DFT results

LiBi2AuSe4 (space group C2/c) / r2SCAN+rVV10 / enthalpy of formation -0.5 eV per atom